Compound  Symmetry  Theory  Result
Na7Li5O6  C2, No. 5  r2SCAN  magnetization M 0.00 μ_B/atom
K2CrSnF6  I4/mmm  r²SCAN+U  mass density 3.49 g/cm³; decomposition energy ΔEd (compound minus competing phases) 187 meV per atom